DFT results

r²SCAN+U run on BiMg2FeO6 (bismuth magnesium iron oxide) (space group No. 146) (remark: without LO-TO splitting) finished: ω_max(Γ) = 623 cm-1
DFT-r2SCAN run on NdCuOTe (space group No. 129) (remark: without LO-TO splitting) finished: ω_max(Γ) = 459 cm-1